Calculated properties

* monoclinic AgPO3 [P21/c]: DFT (r2SCAN) magnetic moment per atom 0.00 Bohr magnetons per atom
* CaPt2Ga2 [I4/mmm]: DFT (PBE) magnetic moment per atom 0.00 Bohr magnetons per atom
* monoclinic WSrBa2O6 [P21/c]: DFT (r2SCAN) magnetic moment per atom 0.00 Bohr magnetons per atom
* cubic Zn3Pt4Ge3Si2 [P-43m]: DFT (r2SCAN) magnetic moment per atom 0.00 Bohr magnetons per atom
* BaAgBi3 [I4mm]: DFT (r2SCAN) magnetic moment per atom 0.00 Bohr magnetons per atom
* monoclinic Sr2KSbS4 [Cm]: r2SCAN+rVV10 magnetic moment per atom 0.00 Bohr magnetons per atom
* monoclinic Ge2P2S6 [C2/m]: r2SCAN+rVV10 magnetic moment per atom 0.00 Bohr magnetons per atom
* MgPdAg [Cmmm]: DFT (r2SCAN) magnetic moment per atom 0.00 Bohr magnetons per atom
* tetragonal Au2KSi2 [I4/mmm]: DFT (PBEsol) magnetic moment per atom 0.00 Bohr magnetons per atom
* monoclinic MoBiK5O4 [P21]: DFT (r2SCAN) magnetic moment per atom 0.00 Bohr magnetons per atom
* cubic HgSiO2 [Fd-3m]: DFT (r2SCAN) magnetic moment per atom 0.00 Bohr magnetons per atom
* PbSn(BF4)F3 [Cc]: DFT (r2SCAN) magnetic moment per atom 0.00 Bohr magnetons per atom
* Y2(CO3)2(SO4) [C2/c]: DFT (r2SCAN) magnetic moment per atom 0.00 Bohr magnetons per atom
* Sc3RhO6 [R-3]: r2SCAN+rVV10 magnetic moment per atom 0.00 Bohr magnetons per atom
* tetragonal SnGaCuSe4 [I-4]: DFT (r2SCAN) magnetic moment per atom 0.00 Bohr magnetons per atom
* hexagonal Pt3PdLi4 [P-6m2]: r2SCAN+rVV10 magnetic moment per atom 0.00 Bohr magnetons per atom